Computed values

According to r2SCAN+rVV10, AsH3 adsorbed on bare Si(100) in the p(2×2) buckled-dimer reconstruction (in-plane cell area 1.18 nm²) has a change in the cell's dipole moment on adsorption (positive if its positive end points outward) of 0.49 e Å, a ZPE correction to E_ads of 0.07 eV and an adsorption entropy from harmonic vibrational frequencies at 250 °C and 1 bar of -140 J/(mol K).
According to r2SCAN+rVV10, bis(dimethylamino)dimethylsilane adsorbed on OH-terminated disordered RuO2 layer on Ru(0001) at 3.8 OH/nm², modelling native ruthenium oxide (in-plane cell area 1.57 nm²) (remark: includes a change of the surface's moments; includes a rearrangement of the surface; one patch of a glass that a learned potential made) has a change in the cell's dipole moment on adsorption (positive if its positive end points outward) of 0.93 e Å, an adsorption-induced change in work function, ΔW of -1.06 eV, a ZPE correction to E_ads of 0.12 eV and an adsorption entropy from harmonic vibrational frequencies at 250 °C and 1 bar of -232 J/(mol K).
According to r2SCAN+rVV10, tris(dimethylamino)(methyl)silane adsorbed on bare Cu(111) surface (in-plane cell area 0.88 nm²) has a change in the cell's dipole moment on adsorption (positive if its positive end points outward) of 0.99 e Å, an adsorption-induced change in work function, ΔW of -2.03 eV, a ZPE correction to E_ads of 0.06 eV and an adsorption entropy from harmonic vibrational frequencies at 250 °C and 1 bar of -235 J/(mol K).
At the r2SCAN+rVV10 level, diethyl disulfide adsorbed on amorphous HfO2 with 6.7 OH/nm² (in-plane cell area 1.19 nm²) (remark: one patch of a glass that a learned potential made) shows a change in the cell's dipole moment on adsorption (positive if its positive end points outward) of 0.25 e Å, a ZPE correction to E_ads of 0.03 eV and an adsorption entropy from harmonic vibrational frequencies at 250 °C and 1 bar of -176 J/(mol K).
According to r2SCAN+rVV10, H2 adsorbed on Cu2O(100) with 5.6 bridging OH per nm² (a model of copper's native oxide), carrying the product of O-H* + MoCl5 → O-MoCl4* + HCl (1.43 nm² cell) has a change in the cell's dipole moment on adsorption (positive if its positive end points outward) of 0.23 e Å, a ZPE correction to E_ads of 0.11 eV and an adsorption entropy from harmonic vibrational frequencies at 250 °C and 1 bar of -98 J/(mol K).
At the r2SCAN+rVV10 level, MoOF4 adsorbed on amorphous Ta2O5 with 4.7 OH/nm² (in-plane cell area 1.27 nm²) (remark: includes a surface proton's move; one patch of a glass that a learned potential made; the slab has a lower form) shows a change in the cell's dipole moment on adsorption (positive if its positive end points outward) of -1.03 e Å, a ZPE correction to E_ads of 0.04 eV and an adsorption entropy from harmonic vibrational frequencies at 250 °C and 1 bar of -196 J/(mol K).
At the r2SCAN+rVV10 level, bis(acetylacetonato)dioxomolybdenum adsorbed on amorphous WO3 with 4.1 OH/nm² (model of the native oxide on W) (in-plane cell area 1.46 nm²) (remark: one patch of a glass that a learned potential made) shows a change in the cell's dipole moment on adsorption (positive if its positive end points outward) of 0.91 e Å, a ZPE correction to E_ads of 0.02 eV and an adsorption entropy from harmonic vibrational frequencies at 250 °C and 1 bar of -226 J/(mol K).
At the r2SCAN+rVV10 level, RuO4 adsorbed on bare Ir(111) (1.02 nm² cell) (remark: a lower, reacted state exists) shows a change in the cell's dipole moment on adsorption (positive if its positive end points outward) of -0.26 e Å, an adsorption-induced change in work function, ΔW of 0.46 eV, a ZPE correction to E_ads of 0.01 eV and an adsorption entropy from harmonic vibrational frequencies at 250 °C and 1 bar of -180 J/(mol K).
According to r2SCAN+rVV10, bis(ethylcyclopentadienyl)ruthenium adsorbed on 4H-SiC(0001), with one H on each top Si atom (0.98 nm² cell) (remark: crowded by its periodic images; on the hexagonally stacked one of this polytype's two terraces) has a change in the cell's dipole moment on adsorption (positive if its positive end points outward) of 0.04 e Å, a ZPE correction to E_ads of -0.01 eV and an adsorption entropy from harmonic vibrational frequencies at 250 °C and 1 bar of -170 J/(mol K).
At the r2SCAN+rVV10 level, tetrakis(tert-butoxo)hafnium adsorbed on amorphous Si3N4 film surface with NH2 and NH site densities of 4.3 and 4.3 nm⁻², respectively (in-plane cell area 2.33 nm²) (remark: one patch of a glass that a learned potential made; the slab has a lower form) shows a change in the cell's dipole moment on adsorption (positive if its positive end points outward) of -0.66 e Å, a ZPE correction to E_ads of 0.14 eV and an adsorption entropy from harmonic vibrational frequencies at 250 °C and 1 bar of -311 J/(mol K).
At the r2SCAN+rVV10 level, bis(tert-butylimido)bis(dimethylamido)molybdenum adsorbed on bare C54-TiSi2(001) (1.57 nm² cell) (remark: includes a rearrangement of the surface; the adsorbed molecule has a nearly broken bond; the slab has a lower form) shows a change in the cell's dipole moment on adsorption (positive if its positive end points outward) of 0.56 e Å, an adsorption-induced change in work function, ΔW of -0.67 eV, a ZPE correction to E_ads of 0.11 eV and an adsorption entropy from harmonic vibrational frequencies at 250 °C and 1 bar of -320 J/(mol K).
At the r2SCAN+rVV10 level, butylsilane adsorbed on methylated amorphous SiO2 with 2.8 × 10¹⁴ Si-CH3/cm² and 1.4 × 10¹⁴ OH/cm² (SiOCH model) (in-plane cell area 1.45 nm²) (remark: one patch of a glass that a learned potential made; the slab may have a lower form) shows a change in the cell's dipole moment on adsorption (positive if its positive end points outward) of -0.09 e Å, a ZPE correction to E_ads of 0.03 eV and an adsorption entropy from harmonic vibrational frequencies at 250 °C and 1 bar of -177 J/(mol K).
According to r2SCAN+rVV10, pentanenitrile adsorbed on amorphous Al2O3 with 7.2 OH per nm² (1.11 nm² cell) (remark: one patch of a glass that a learned potential made; the slab has a lower form) has a change in the cell's dipole moment on adsorption (positive if its positive end points outward) of 0.68 e Å, a ZPE correction to E_ads of 0.04 eV and an adsorption entropy from harmonic vibrational frequencies at 250 °C and 1 bar of -183 J/(mol K).
According to r2SCAN+rVV10, tetrakis(dimethylamido)molybdenum adsorbed on bare Pt(111) surface (in-plane cell area 1.07 nm²) has a change in the cell's dipole moment on adsorption (positive if its positive end points outward) of 1.43 e Å, an adsorption-induced change in work function, ΔW of -2.43 eV, a ZPE correction to E_ads of 0.15 eV and an adsorption entropy from harmonic vibrational frequencies at 250 °C and 1 bar of -291 J/(mol K).
At the r2SCAN+rVV10 level, MoF6 adsorbed on amorphous MoO3 with 4.1 OH per nm² (a model of molybdenum's native oxide) (1.46 nm² cell) (remark: one patch of a glass that a learned potential made) shows a change in the cell's dipole moment on adsorption (positive if its positive end points outward) of -0.12 e Å, a ZPE correction to E_ads of 0.06 eV and an adsorption entropy from harmonic vibrational frequencies at 250 °C and 1 bar of -179 J/(mol K).
At the r2SCAN+rVV10 level, ethanol adsorbed on wurtzite-structure (B4) CoO(0001) with 5.7 bridging OH per nm², standing in for the native oxide of cobalt (in-plane cell area 1.40 nm²) (remark: includes a rearrangement of the surface) shows a change in the cell's dipole moment on adsorption (positive if its positive end points outward) of 0.13 e Å and a ZPE correction to E_ads of 0.01 eV.
According to r2SCAN+rVV10, MoO2Br2 adsorbed on (3 NH2 + 1 NH3) per 4 top Al atoms on AlN(0001) (in-plane cell area 1.00 nm²) (remark: includes a surface proton's move; the polar slab has an unscreened field) has a change in the cell's dipole moment on adsorption (positive if its positive end points outward) of -1.56 e Å, a ZPE correction to E_ads of 0.10 eV and an adsorption entropy from harmonic vibrational frequencies at 250 °C and 1 bar of -212 J/(mol K).
At the r2SCAN+rVV10 level, C6H6 adsorbed on bare Mo(110) (1.12 nm² cell) shows a change in the cell's dipole moment on adsorption (positive if its positive end points outward) of 0.43 e Å, an adsorption-induced change in work function, ΔW of -0.73 eV, a ZPE correction to E_ads of -0.11 eV and an adsorption entropy from harmonic vibrational frequencies at 250 °C and 1 bar of -172 J/(mol K).
At the r2SCAN+rVV10 level, methoxo(methyl)bis(methylcyclopentadienyl)hafnium adsorbed on bare W(110) surface (in-plane cell area 1.13 nm²) (remark: crowded by its periodic images; the adsorbed molecule has a nearly broken bond) shows a change in the cell's dipole moment on adsorption (positive if its positive end points outward) of 0.98 e Å, an adsorption-induced change in work function, ΔW of -1.57 eV, a ZPE correction to E_ads of -0.14 eV and an adsorption entropy from harmonic vibrational frequencies at 250 °C and 1 bar of -262 J/(mol K).
At the r2SCAN+rVV10 level, MoOCl4 adsorbed on TiN(111), with a full layer of O in the places of the next N, and H on one O in three (0.93 nm² cell) (remark: includes a rearrangement of the surface) shows a change in the cell's dipole moment on adsorption (positive if its positive end points outward) of -0.97 e Å, an adsorption-induced change in work function, ΔW of 1.88 eV, a ZPE correction to E_ads of 0.01 eV and an adsorption entropy from harmonic vibrational frequencies at 250 °C and 1 bar of -195 J/(mol K).
According to r2SCAN+rVV10, trichloro(cyclopentadienyl)hafnium adsorbed on amorphous TiO2 with 4.1 OH/nm² (in-plane cell area 1.46 nm²) (remark: one patch of a glass that a learned potential made) has a change in the cell's dipole moment on adsorption (positive if its positive end points outward) of 0.08 e Å, a ZPE correction to E_ads of 0.07 eV and an adsorption entropy from harmonic vibrational frequencies at 250 °C and 1 bar of -217 J/(mol K).
At the r2SCAN+rVV10 level, 1,3-diisopropylimidazol-2-ylidene adsorbed on bare Ru(0001) surface (in-plane cell area 1.01 nm²) (remark: crowded by its periodic images) shows a change in the cell's dipole moment on adsorption (positive if its positive end points outward) of 1.07 e Å, an adsorption-induced change in work function, ΔW of -1.95 eV, a ZPE correction to E_ads of -0.09 eV and an adsorption entropy from harmonic vibrational frequencies at 250 °C and 1 bar of -227 J/(mol K).
At the r2SCAN+rVV10 level, SiH3Cl adsorbed on H-capped germanium (100)-(2×1) surface, one H on each atom of the dimers (in-plane cell area 1.28 nm²) shows a change in the cell's dipole moment on adsorption (positive if its positive end points outward) of -0.12 e Å, a ZPE correction to E_ads of 0.02 eV and an adsorption entropy from harmonic vibrational frequencies at 250 °C and 1 bar of -133 J/(mol K).
At the r2SCAN+rVV10 level, (ethylcyclopentadienyl)(pyrrolyl)ruthenium adsorbed on hydroxylated m-ZrO2(-111) with 4.5 bridging OH/nm² (in-plane cell area 1.33 nm²) shows a change in the cell's dipole moment on adsorption (positive if its positive end points outward) of 0.69 e Å, a ZPE correction to E_ads of 0.05 eV and an adsorption entropy from harmonic vibrational frequencies at 250 °C and 1 bar of -205 J/(mol K).